Calculations on the lithium iron oxide Li14Fe2O9 (P1, no. 1) with r2SCAN meta-GGA yield a magnetic moment per atom of 0.32 μ_B/atom.